At the HSE06 on r2SCAN+rVV10 geometries level, a slab model of the orthorhombic Pca21 HfO2 (001) surface (free-standing, 3 cation layers) (spontaneous polarization along c, (1×2) supercell, 1 O²⁻/52 Å² shifted from the − face to the + face) (remark: not checked against measurements; the bare film is only metastable; it may have no barrier to the lower form; only metastable) shows a ΔE per added surface charge pair vs. the bare slab (ΔE < 0 is favorable) of -2.149 eV and an ionisation potential shift relative to the clean slab (measured from the bulk valence band maximum, averaged over the two faces) of 0.62 eV. At the r2SCAN+rVV10 level, a slab model of the orthorhombic Pca21 Hf0.5Zr0.5O2 (011) surface (free-standing, 12 cation layers) (polar direction c, Hf/Zr/Hf/Zr plane sequence, per 37 Å² cell the positive face gains 1 F⁻ and the negative face has as many O replaced with F) (remark: not checked against measurements; the bare film is only metastable) shows a ΔE per added surface charge pair vs. the bare slab (HF consumed, H2O released, ΔE < 0 is favorable) of -5.080 eV and an ionisation potential shift relative to the clean slab (measured from the bulk valence band maximum, averaged over the two faces) of 1.11 eV. At the r2SCAN+rVV10 level, a slab model of the orthorhombic Pca21 ZrO2 (101) surface (free-standing, 8 cation layers) (spontaneous polarization along c, positive termination takes up 1 NH2⁻ and negative termination 1 H⁺, both per 37 Å²) (remark: not checked against measurements; the bare film is only metastable) shows an E_ads per charge pair put on the faces of the bare film by taking up NH3 (negative if favourable) of -2.736 eV.